First-principles data

Compound & Symmetry & System & Theory & Remark & Result \\
\hline
Ta8Pt & I4/mmm & (100) surface, 9.6 Å film & PBEsol & - & DOS near E_F (about ±0.2 eV) 1.093 states/eV per atom \\
Rh3In & Pmmn & (100) surface, 4.5 Å film & HSE06 & - & DOS near E_F (about ±0.2 eV) 0.453 states/eV per atom \\
Ir4RhAl5 & P4/mmm, no. 123 & - & PBEsol & - & DOS near E_F (about ±0.2 eV) 0.241 states/eV per atom; G_Hill 117.4 GPa; E_Hill 303.0 GPa; single-crystal elastic constant C11 369.5 GPa; single-crystal elastic constant C12 177.5 GPa; single-crystal elastic constant C13 174.6 GPa \\
BaPd2Al & Pmmn & (100) surface, 8.6 Å film & r2SCAN & - & DOS near E_F (about ±0.2 eV) 0.440 states/eV per atom \\
SmRh2B2C & I4/mmm, no. 139 & - & BEEF-vdW & - & DOS near E_F (about ±0.2 eV) 1.163 states/eV per atom; spin polarization near E_F 66.55 %; largest local spin magnetic moment μ_spin 5.282 μB \\
(100)-oriented LaPtBN surface & P4/nmm, no. 129 & 3.8 Å thick film & r2SCAN & - & DOS near E_F (about ±0.2 eV) 0.513 states/eV per atom \\
Zr3IrGa5 & P-62m, no. 189 & - & BEEF-vdW & - & DOS near E_F (about ±0.2 eV) 0.403 states/eV per atom \\
HfTa2Nb2 & - & (0001)-oriented film, ca. 10 Å thick, in the ordered crystal's own setting & rev-vdW-DF2 & - & DOS near E_F (about ±0.2 eV) 1.426 states/eV per atom \\
(100)-oriented LaRhPF surface & P4/nmm, no. 129 & 3.9 Å thick film & PBEsol & - & DOS near E_F (about ±0.2 eV) 0.438 states/eV per atom \\
(10-10)-oriented TiNi3Zn2 surface & P-3m1, no. 164 & 10.6 Å thick film & PBEsol & - & DOS near E_F (about ±0.2 eV) 0.706 states/eV per atom \\
SrMg2In6 & Immm, no. 71 & - & TM & - & DOS near E_F (about ±0.2 eV) 0.350 states/eV per atom \\
(001)-oriented YZr5Zn6 surface & Immm, no. 71 & 7.1 Å thick film & HSE06 & - & DOS near E_F (about ±0.2 eV) 0.693 states/eV per atom \\
(010)-oriented HT-TiPtGe surface & - & 5.8 Å thick film & LDA & - & DOS near E_F (about ±0.2 eV) 1.040 states/eV per atom \\
(100)-oriented SmPtSi surface & I41md, no. 109 & 4.2 Å thick film & PBEsol & - & DOS near E_F (about ±0.2 eV) 3.717 states/eV per atom; spin polarization near E_F 88.15 %; largest local spin magnetic moment μ_spin 5.654 μB \\
(100)-oriented Ca2Pd2Bi surface & P4/mbm, no. 127 & 3.9 Å thick film & r2SCAN & - & DOS near E_F (about ±0.2 eV) 0.473 states/eV per atom \\
(110)-oriented Pd4CuAl3 surface & P4/mmm, no. 123 & 10.7 Å thick film & SCAN+rVV10 & doubtful & DOS near E_F (about ±0.2 eV) 0.305 states/eV per atom \\
(001)-oriented ZrInSn surface & Cmcm, no. 63 & 6.2 Å thick film & LDA & - & DOS near E_F (about ±0.2 eV) 0.744 states/eV per atom \\
(110)-oriented Mg3Ir2Ag surface & P4/mmm, no. 123 & 9.0 Å thick film & r²SCAN+rVV10 & - & DOS near E_F (about ±0.2 eV) 0.418 states/eV per atom \\
(110)-oriented ordered Ba2.5Ca0.5Mg2 surface & P4/mmm, no. 123 & 12.2 Å thick film & HSE06 & - & DOS near E_F (about ±0.2 eV) 0.915 states/eV per atom \\
(11-20)-oriented Sc4PtCu2Al surface & R-3m, no. 166 & 11.5 Å thick film & r2SCAN & - & DOS near E_F (about ±0.2 eV) 0.750 states/eV per atom \\
(110)-oriented PdAg2GaF6 surface & P-1, no. 2 & 12.9 Å thick film & PBEsol & doubtful: the cells may differ in a second way, such as a distortion that only some of them made, so their differences needn't come from the stated change & DOS near E_F (about ±0.2 eV) 0.329 states/eV per atom \\
(101)-oriented Hf5RhSb2 surface & I4/mcm, no. 140 & 9.8 Å thick film & r2SCAN & - & DOS near E_F (about ±0.2 eV) 0.856 states/eV per atom \\
(110)-oriented Hf5MnFe4 surface & P4/mmm, no. 123 & 4.4 Å thick film & r2SCAN & - & DOS near E_F (about ±0.2 eV) 1.010 states/eV per atom; spin polarization near E_F -44.32 %; largest local spin magnetic moment μ_spin 3.225 μB \\
Ti2Rh3 & - & (001)-oriented film, around 8 angstroms thick, outermost rhodium swapped out for cobalt & LDA & - & DOS near E_F (about ±0.2 eV) 1.115 states/eV per atom; largest local spin magnetic moment μ_spin 0.000 μB \\
Hf6AgSb2 & P-62m, no. 189 & - & r2SCAN & - & DOS near E_F (about ±0.2 eV) 0.583 states/eV per atom \\
Pd2PtSn2 & Cmc21 & (100) surface, 4.3 Å film & LDA & - & DOS near E_F (about ±0.2 eV) 0.664 states/eV per atom \\
(10-10)-oriented LiSnS2 surface & R-3m, no. 166 & 6.5 Å thick film & PBEsol & - & DOS near E_F (about ±0.2 eV) 0.211 states/eV per atom \\
(110)-oriented Ti2NbIn surface & P4/mmm, no. 123 & 9.4 Å thick film & WC & - & DOS near E_F (about ±0.2 eV) 1.360 states/eV per atom \\
(10-10)-oriented YbAgBi surface & P63mc, no. 186 & 8.3 Å thick film & EV93 & - & DOS near E_F (about ±0.2 eV) 0.098 states/eV per atom \\
(100)-oriented CrB-type ScSi surface & Cmcm, no. 63 & 4.0 Å thick film & r2SCAN & - & DOS near E_F (about ±0.2 eV) 0.624 states/eV per atom \\
(110)-oriented MnCo4 surface & I4/m, no. 87 & 11.6 Å thick film & HSE06 & - & DOS near E_F (about ±0.2 eV) 0.255 states/eV per atom; spin polarization near E_F -24.70 %; largest local spin magnetic moment μ_spin 3.900 μB \\
(110)-oriented La3FeC3 surface & Cmcm, no. 63 & 13.4 Å thick film & HSE03 & - & DOS near E_F (about ±0.2 eV) 0.279 states/eV per atom; spin polarization near E_F 20.77 %; largest local spin magnetic moment μ_spin 1.799 μB \\